Simulation summary

AlNCl<sub>4</sub> in C2/m, no. 12
functional: rev-vdW-DF2
net magnetic moment: 0.00 μB/atom